{"compound": "Cu5O12Ta4", "space_group": "#12", "method": "r²SCAN", "shear modulus [GPa]": 34, "Young's modulus [GPa]": 93}
{"compound": "AlCaO6TiY", "space_group": "#4", "method": "r²SCAN", "shear modulus [GPa]": 115, "Young's modulus [GPa]": 290}
{"compound": "O3V2", "space_group": "#13", "method": "r²SCAN", "shear modulus [GPa]": 86, "Young's modulus [GPa]": 227, "measured": "O3V2 (α-Al2O3 type (trigonal), R-3c): shear modulus 81.2 GPa (single crystal, 298 K, Hill average, ultrasonic pulse)"}
{"compound": "Pt14Te25", "space_group": "#143", "method": "r2SCAN+rVV10", "shear modulus [GPa]": 37, "Young's modulus [GPa]": 95}
{"compound": "NaO24TcY11Zr3", "space_group": "#1", "method": "r²SCAN", "shear modulus [GPa]": 58, "Young's modulus [GPa]": 152}
{"compound": "Cd2O5Te", "space_group": "#15", "method": "r²SCAN", "shear modulus [GPa]": 37, "Young's modulus [GPa]": 101}
{"compound": "InO6Sr2Ta", "space_group": "#14", "method": "r²SCAN", "shear modulus [GPa]": 80, "Young's modulus [GPa]": 206}
{"compound": "Pt2Ga2Al", "space_group": "P-3m1", "method": "r2SCAN+rVV10", "shear modulus [GPa]": 61, "Young's modulus [GPa]": 164}
{"compound": "IrOsSSbSeTe", "space_group": "#7", "method": "r²SCAN", "shear modulus [GPa]": 99, "Young's modulus [GPa]": 244}
{"compound": "NaGdGe28Te6Se24", "space_group": "P1", "method": "r²SCAN", "shear modulus [GPa]": 19, "Young's modulus [GPa]": 46}
{"compound": "PtW2", "space_group": "#129", "method": "LDA", "shear modulus [GPa]": 116, "Young's modulus [GPa]": 313}
{"compound": "Pt2Hf8N7", "space_group": "R3m", "method": "r²SCAN", "shear modulus [GPa]": 112, "Young's modulus [GPa]": 292}
{"compound": "BCa2Pd6", "space_group": "#225", "method": "PBEsol", "shear modulus [GPa]": 53, "Young's modulus [GPa]": 141}
{"compound": "full-Heusler AlAu2Sc", "method": "r²SCAN", "shear modulus [GPa]": 22.4, "Young's modulus [GPa]": 63.5}
{"compound": "F2O4Zn5", "space_group": "#8", "method": "r²SCAN", "shear modulus [GPa]": 18, "Young's modulus [GPa]": 49}
{"compound": "Sm2WC2", "space_group": "P42/mnm", "method": "r²SCAN", "shear modulus [GPa]": 84, "Young's modulus [GPa]": 211}